Task: estimate the GGA-PBE result for tetragonal intermetallic PdRh (space group P4/mmm) (1:1 superlattice).
Answer: calculated band gap Eg 0.0 eV

Q: What does MS2 give for CrNF (space group Cmmm)?
A: The calculated band gap Eg is 0.0 eV.